Simulation summary

compound & space group & case & theory & remark & result \\
\hline
Zr2CuP & Amm2 & Ag substituting for Cu, 1 in 7 & r²SCAN & - & lattice constant a 3.689 Å; lattice constant b 3.733 Å; lattice constant c 10.07 Å; mean distance from the doped site to its 2 nearest neighbours 2.499 Å; change in volume per atom 1.451 % \\
FeSi-type RuSi & P2$_{1}$3 & Li$_{Si}$, 1 out of 16 & r²SCAN & - & lattice constant a 4.697 Å; mean distance from the doped site to its 13 nearest neighbours 2.685 Å; change in volume per atom -0.553 % \\
trigonal Al$_{3}$Cu$_{2}$ & P$\bar{3}$m1 & Mg$_{Al}$ (11-fold site), 1 out of 18 & r²SCAN & - & lattice constant a 4.119 Å; lattice constant c 5.000 Å; mean distance from the doped site to its 11 nearest neighbours 2.761 Å; change in volume per atom 0.984 % \\
Ti2MoCo6Ni3 & R3m & - & GGA-PBEsol & - & lattice constant a 5.026 Å; lattice constant c 18.29 Å \\
orthorhombic SnCu$_{2}$LaSb & Cmme & Pd$_{Cu}$ (5-fold site), 1 out of 12 & r²SCAN & - & lattice constant a 6.291 Å; lattice constant b 6.339 Å; lattice constant c 10.84 Å; mean distance from the doped site to its 5 nearest neighbours 2.679 Å; change in volume per atom 0.451 % \\
trigonal Y$_{2}$GeCl$_{2}$ & P$\bar{3}$m1 & - & HSE06+D3 & - & lattice constant a 4.067 Å; lattice constant c 9.372 Å; density 3.974 g/cm³; mean distance to the nearest neighbour 2.819 Å; mean spacing of the layers 9.372 Å \\
alpha-Li$_{2}$O & - & Ir$_{Li}$, 1 out of 32 & r²SCAN & - & lattice constant a 4.632 Å; mean distance from the doped site to its 4 nearest neighbours 2.225 Å; change in volume per atom 3.931 % \\
zircon-type VLuO$_{4}$ & - & Pd$_{V}$, 1 out of 6 & r²SCAN & - & lattice constant a 7.021 Å; lattice constant c 6.284 Å; mean distance from the doped site to its 4 nearest neighbours 1.858 Å; change in volume per atom 1.249 % \\
tetragonal AlCo$_{4}$Ti$_{5}$ & P4/mmm & - & GGA-PBEsol & - & lattice constant a 2.877 Å; lattice constant c 16.16 Å; density 6.236 g/cm³; mean distance to the nearest neighbour 2.561 Å; shortest distance between two atoms 2.491 Å \\
zinc-blende MnN & - & Ti$_{Mn}$, 1 out of 16 & GGA-PBEsol & doubtful: the cells may differ in a second way, such as a distortion that only some of them made, so their differences needn't come from the stated change & lattice constant a 4.205 Å; mean distance from the doped site to its 4 nearest neighbours 1.905 Å; change in volume per atom -0.075 % \\
orthorhombic CuMgSb & Pnma & Pd$_{Cu}$, 1 out of 8 & r²SCAN & - & lattice constant a 7.378 Å; lattice constant b 4.265 Å; lattice constant c 7.487 Å; mean distance from the doped site to its 9 nearest neighbours 2.764 Å; change in volume per atom 0.524 % \\
lithium aluminum selenide (LiAlSe2) & I-42d & - & r²SCAN & - & lattice constant a 5.870 Å; lattice constant c 10.74 Å \\
orthorhombic CuRuO$_{4}$ & Pnc2 & - & r²SCAN & - & lattice constant a 4.868 Å; lattice constant b 4.396 Å; lattice constant c 5.641 Å \\
V2Pd8As & P-1 & Au substituting for Pd (next to 1 As), 1 in 24 & r²SCAN & - & lattice constant a 4.105 Å; lattice constant b 5.402 Å; lattice constant c 8.233 Å; mean distance from the doped site to its nearest neighbour 2.625 Å; change in volume per atom 0.688 % \\
trigonal InCu$_{3}$Ag$_{2}$ & P3m1 & Zn$_{Ag}$ (site 3 of 4), 1 out of 16 & GGA-PBEsol & - & lattice constant a 2.850 Å; lattice constant c 25.86 Å; mean distance from the doped site to its 12 nearest neighbours 2.777 Å; change in volume per atom -0.201 % \\
rhombohedral Ni$_{4}$CaO$_{8}$ & R$\bar{3}$m & Sb$_{Ni}$ (site 2 of 2), 1 out of 8 & GGA-PBEsol & - & lattice constant a 5.766 Å; lattice constant c 16.54 Å; mean distance from the doped site to its 6 nearest neighbours 1.996 Å; change in volume per atom 4.088 % \\